Benchmark for CsCl-type LaIn (Pm-3m)

Lattice constant a: measured: 3.985 Å (CsCl type, 298 K) | calculated: r²SCAN 3.958 Å; GGA-PBEsol 3.895 Å